{"formula": "MoMnGaC", "sg": "P-3m1", "xc": "LDA", "DOS within ~0.2 eV of E_F [states/eV per atom]": 0.483, "spin polarization P close to the Fermi level [%]": -30.13, "maximum spin magnetic moment on a single atom [Bohr magnetons]": 2.060}
{"formula": "tetragonal In2 Mg5 Pd1", "sg": "I4/mmm, tetragonal", "case": "-0.5% biaxial strain parallel to (001)", "xc": "SCAN", "remark": "doubtful", "DOS within ~0.2 eV of E_F [states/eV per atom]": 0.312}
{"formula": "orthorhombic Ag1 La1 N1 Zr1", "sg": "Cmcm, orthorhombic", "case": "(100) biaxial strain, ε_∥ = +2%, ε_⊥ = 0", "xc": "vdW-DF-C09", "DOS within ~0.2 eV of E_F [states/eV per atom]": 0.649}
{"formula": "orthorhombic Nb3 W3 Zr2", "sg": "Immm, orthorhombic", "xc": "r2SCAN", "DOS within ~0.2 eV of E_F [states/eV per atom]": 1.001, "shear modulus (VRH average) [GPa]": 43.25, "isotropic Young's modulus in the Voigt–Reuss–Hill (VRH) scheme [GPa]": 119.7, "Poisson's ratio (Hill)": 0.384, "polycrystalline longitudinal sound velocity [km s⁻¹]": 4.442, "shear sound speed (polycrystalline) [km s⁻¹]": 1.931}
{"formula": "tetragonal Al1 Ni2 Ti1", "sg": "P4/mmm, tetragonal", "xc": "BEEF-vdW", "DOS within ~0.2 eV of E_F [states/eV per atom]": 0.922, "average electron speed at the Fermi level [10⁵ m/s]": 3.017}
{"formula": "NiAs-type MoN", "case": "[11-20]–[1-100] shear strain: +1.8%", "xc": "MGGAC", "DOS within ~0.2 eV of E_F [states/eV per atom]": 0.464, "average electron speed at the Fermi level [10⁵ m/s]": 6.970}
{"formula": "Ge4SiC", "sg": "P3m1", "case": "at 10 GPa", "xc": "rSCAN", "DOS within ~0.2 eV of E_F [states/eV per atom]": 0.135}
{"formula": "tetragonal Cu1 Hf2 Ir1 Ti2", "sg": "P4/mmm, tetragonal", "case": "-3.6% biaxial strain parallel to (001)", "xc": "HSE06", "DOS within ~0.2 eV of E_F [states/eV per atom]": 0.397}